Computed values

Sn3As4 (space group P-43m) was studied in r²SCAN+rVV10 and r²SCAN, where its maximum thickness-shear electromechanical coupling coefficient k² equals 1.6 %, its maximum e31,f equals 0.29 C/m² and its energy harvesting figure of merit in the optimum orientation equals 0.56 GPa.
AgMnCr4S8 (space group F-43m) (at 300 K) was studied in r2SCAN (remark: metallic, and in good metals electrons carry most of the heat; the lattice part leaves out scattering by electrons, so may be too high), where its κL equals 8.2 W/mK, its κ_lat without phonon-isotope scattering equals 8.3 W/mK, its κph with boundary scattering for 100 nm grains equals 3.8 W/mK, its phononic thermal diffusivity equals 4.1 mm²/s, its volumetric specific heat at constant volume equals 1.99 MJ/(m³ K) and its anharmonic linewidth/frequency (heat-capacity-weighted, %) equals 0.77.
dizinc stannate (Zn2SnO4) (space group Cmmm, no. 65) (at 300 kelvin) was studied in r2SCAN, where its phononic part of the thermal conductivity for heat flow along the crystallographic a axis equals 12 W/mK, its lattice thermal conductivity along the b axis equals 9.5 W/mK and its LTC along the c-axis equals 18 W/mK.
Within r2SCAN, geikielite (MgTiO3) (space group R-3) is found to have a lattice dilation term of the bandgap temperature coefficient at 300 K of -0.05 meV/K, a thermal-expansion term of the zero-point band-gap renormalisation of -19 meV and a ΔEg(300 K) from thermal expansion (incl. zero-point) of -27 meV.
Within r²SCAN+SOC, conduction electrons in BeCd3Te4 (space group P-43m, no. 215) is found to have a thermopower at 600 K for a doping level of 1e+18 cm⁻³ of -326 μV K⁻¹, a thermopower at 600 K for a doping level of 1e+19 cm⁻³ of -149 μV K⁻¹ and a thermopower at 600 K for a doping level of 1e+20 cm⁻³ of -58 μV K⁻¹.
Cu2YSi2 (space group I4/mmm, no. 139) was studied in r2SCAN, where its linear strain along a (%) per 1% increase in volume equals 0.35 and its percentage change in lattice constant c for a volume change of 1% equals 0.29.
In2GeS4 (space group C2/m) was studied in HSE06+SOC, where its conductivity-to-relaxation-time ratio (undoped, most conductive direction, 600 K) equals 0.00022 ×10¹⁸ per Ω m s, its conductivity-to-relaxation-time ratio (undoped, most conductive direction, 900 K) equals 0.016 ×10¹⁸ per Ω m s, its second-largest principal value of intrinsic σ/τ at 600 K equals 0.00017 ×10¹⁸ per Ω m s, its second-largest principal value of intrinsic σ/τ at 900 K equals 0.014 ×10¹⁸ per Ω m s, its electrical conductivity divided by relaxation time (undoped, third-best conducting axis, 600 K) equals 7.6e-05 ×10¹⁸ per Ω m s and its electrical conductivity divided by relaxation time (undoped, third-best conducting axis, 900 K) equals 0.0063 ×10¹⁸ per Ω m s.
CoTaGe (space group F-43m, no. 216) was studied in r2SCAN, where its maximum polar LO phonon wavenumber equals 346 1/cm.
rock-salt lutetium monosulfide was studied in r2SCAN, where its phonon contribution to the Helmholtz free energy (T = 50 K) equals 34 meV per atom, its phonon contribution to the Helmholtz free energy (T = 100 K) equals 29 meV per atom, its phonon contribution to the Helmholtz free energy (T = 200 K) equals 9 meV per atom, its phonon contribution to the Helmholtz free energy (T = 298 K) equals -22 meV per atom, its phonon contribution to the Helmholtz free energy (T = 600 K) equals -158 meV per atom and its phonon contribution to the Helmholtz free energy (T = 1000 K) equals -397 meV per atom.
hexagonal iron monogermanide (at 600 kelvin) was studied in r2SCAN, where its frequency at 50% cumulative lattice thermal conductivity equals 94 1/cm and its frequency at 90% cumulative lattice thermal conductivity equals 224 1/cm.
Within HSE06, AgInB2F8 (space group P-3, no. 147) is found to have a high-frequency dielectric constant of 2.17, an optical refractive index of 1.47, a Δn of 0.007, a R (below Eg) of 0.036 and an electronic polarisability of 12.0 Å³ per formula unit.
Within r²SCAN+rVV10, rock-salt SrS (space group Fm-3m) (at 600 K) is found to have a size of cubic forces relative to harmonic forces in per cent for classical thermal motion of 23, a four-phonon share of heat-carrying phonon scattering in per cent of 18 and a coherence contribution to lattice thermal conductivity in percent of 1.
Conduction electrons in barium zinc oxide (BaZnO2) (space group P3_121, no. 152) was studied in HSE06+SOC, where its (PF/τ)_max (300 K) equals 2.6 ×10¹⁰ W/(m K² s), its (PF/τ)_max (600 K) equals 7.1 ×10¹⁰ W/(m K² s) and its (PF/τ)_max (900 K) equals 13 ×10¹⁰ W/(m K² s).
Conduction electrons in PtSrO3 (space group Cmcm, no. 63) was studied in HSE06+SOC, where its thermopower at 300 K for a doping level of 1e+18 cm⁻³ equals -707 μV K⁻¹, its thermopower at 300 K for a doping level of 1e+19 cm⁻³ equals -509 μV K⁻¹, its thermopower at 300 K for a doping level of 1e+20 cm⁻³ equals -314 μV K⁻¹ and its thermopower at 300 K for a doping level of 1e+21 cm⁻³ equals -139 μV K⁻¹.
Within r²SCAN+U, dirubidium hexafluoromanganate (Rb2MnF6) (space group P6_3mc, no. 186) (at 300 kelvin) is found to have an upper cut-off frequency enclosing 50% of the integrated spectral thermal conductivity κ(ω) for 100 nm grains of 44 1/cm and an upper cut-off frequency enclosing 90% of the integrated spectral thermal conductivity κ(ω) for 100 nm grains of 96 1/cm.
Within HSE06+SOC, half-Heusler titanium cobalt antimonide (space group F-43m, no. 216) is found to have a σ/τ (undoped, 900 K) of 0.0040 ×10¹⁸ per Ω m s.
Within r2SCAN, monazite-type lanthanum orthoarsenate (space group P2_1/c, no. 14) is found to have a phonon cutoff frequency of 914 1/cm, a highest Γ-point LO phonon wavenumber of 911 1/cm, a mean vibrational frequency of 371 1/cm, an equivalent Debye temperature for the first phonon frequency moment of 712 K, a max. phononic bandgap width of 265 1/cm and an energy of zero-point lattice vibrations of 69.0 meV per atom.
Experiment gives Mg2La (C15, Fd-3m) a superconducting temperature of 1.05 K. Within r2SCAN, Mg2La (space group P6_3/mmc, no. 194) is found to have a λ of 0.81, a share of the total EPC constant due to the three lowest-frequency phonon branches of 25 %, a superconducting transition temperature of 3.4 K, an anisotropic Tc of 3.5 K, a McMillan Tc of 3.6 K and a Tc (Allen-Dynes) of 3.8 K.
Within r2SCAN, Sr2CaPtO6 (space group P21/c) is found to have a root-mean-square displacement of platinum atoms along a at 298 K of 0.059 Å, an rms vibrational amplitude of Pt in the b direction at 298 K of 0.059 Å, a √⟨u_c²⟩ of Pt at 298 K of 0.057 Å, a root-mean-square displacement of oxygen atoms along a at 298 K of 0.096 Å, an rms vibrational amplitude of O in the b direction at 298 K of 0.098 Å and a √⟨u_c²⟩ of O at 298 K of 0.097 Å.
Within PBEsol+SOC, GaPt2Ca2 (space group C2/c, no. 15) is found to have a ħω_ph at 50% of cumulative ρ(77 K) of 11 meV.
Within r²SCAN+rVV10, strontium zirconium selenide (SrZrSe3) (space group Pnma, no. 62) (at 300 kelvin) is found to have a median speed of heat-carrying phonons along the highest-κ direction of 1.6 km/s and a median lifetime of heat-carrying phonons along the direction of highest thermal conductivity of 4.5 ps.
Within HSE06+SOC, conduction electrons in Sc2Sr2BaO6 (space group I4/mmm, no. 139) is found to have a thermopower at 900 K for a doping level of 1e+18 cm⁻³ of -635 μV K⁻¹, a thermopower at 900 K for a doping level of 1e+19 cm⁻³ of -436 μV K⁻¹, a thermopower at 900 K for a doping level of 1e+20 cm⁻³ of -238 μV K⁻¹ and a thermopower at 900 K for a doping level of 1e+21 cm⁻³ of -60 μV K⁻¹.
Within r2SCAN, Mo2Zn9Ga3 (space group P-3m1) is found to have a ΔSC of 0.021 meV, a London length λL of 55 nm, a ξ of 4700 nm, a renormalized Sommerfeld coefficient γ0(1 + λep) of 11 mJ/(K² mol of formula units), a N(EF) for both spins of 0.24 per eV per atom and an unscreened plasma energy ħω_pl of 4.2 eV.
Ba6PdSe5 (space group C2/m) (at 600 K) was studied in r²SCAN+rVV10, where its a-axis lattice thermal conductivity of a single 100 nm grain equals 1.8 W/mK, its lattice contribution to the thermal conductivity along b within one grain of size 100 nm equals 1.6 W/mK and its lattice thermal conductivity along the c axis within a single 100 nm grain equals 1.8 W/mK.
Rh2NdP2 (space group P4/nmm, no. 129) was studied in r2SCAN, where its resistivity at 300 K with current parallel to a equals 41 uOhm cm and its c-axis resistivity at 300 K equals 83 uOhm cm.
Within r2SCAN, magnesium iodate (Mg(IO3)2) (space group P2_1, no. 4) is found to have an average vibrational frequency of the magnesium atoms of 305 1/cm, an average vibrational frequency of the iodine atoms of 199 1/cm and an average vibrational frequency of the oxygen atoms of 420 1/cm.
Within r²SCAN+rVV10, AgIn2AsS2 (space group I-4m2) is found to have an average vibrational frequency of the silver atoms of 67 1/cm, an average vibrational frequency of the indium atoms of 121 1/cm, an average vibrational frequency of the arsenic atoms of 182 1/cm and an average vibrational frequency of the sulfur atoms of 240 1/cm.
Electrons in BaAg2SiTe2Se2 (space group C2) was studied in HSE06+SOC, where its (PF/τ)_max (300 K) equals 3.5 ×10¹⁰ W/(m K² s), its (PF/τ)_max (600 K) equals 13 ×10¹⁰ W/(m K² s) and its (PF/τ)_max (900 K) equals 22 ×10¹⁰ W/(m K² s).
TaTeO5 (space group P1, no. 1) was studied in r2SCAN (remark: signs depend on the cell's orientation), where its electronic part of the linear electro-optic coefficient r62 equals -1.63 pm/V, its electronic part of the linear electro-optic coefficient r53 equals -1.08 pm/V, its electronic part of the linear electro-optic coefficient r21 equals -1.46 pm/V, its electronic part of the linear electro-optic coefficient r32 equals -1.02 pm/V, its electronic part of the linear electro-optic coefficient r11 equals -0.83 pm/V and its electronic part of the linear electro-optic coefficient r31 equals -1.05 pm/V.
Within r2SCAN, MoMgCa2O6 (space group P2_1/c, no. 14) is found to have a root-mean-square displacement of calcium atoms along a at 298 K of 0.085 Å, an rms vibrational amplitude of Ca in the b direction at 298 K of 0.082 Å, a √⟨u_c²⟩ of Ca at 298 K of 0.086 Å, a root-mean-square displacement of magnesium atoms along a at 298 K of 0.071 Å, an rms vibrational amplitude of Mg in the b direction at 298 K of 0.069 Å and a √⟨u_c²⟩ of Mg at 298 K of 0.067 Å.
Within r²SCAN+rVV10, Ca3Bi2Te6 (space group R-3m) is found to have a formation enthalpy of -1.16 eV per atom.
Within HSE06, Y4Na5Si4O16F (space group I-4, no. 82) is found to have a high-frequency dielectric constant of 2.87, an optical refractive index of 1.69, a Δn of 0.013, a R (below Eg) of 0.066 and an electronic polarisability of 33.0 Å³ per formula unit.